First-principles data

zincblende Ge0.5Si0.5, iodine-for-germanium substitution (I_Ge); r2SCAN (remark: this charge state isn't settled); QTAIM charge of the I atom with the defect in the +1 charge state: -0.28 e; QTAIM charge of the I atom with the defect in the -1 charge state: -0.44 e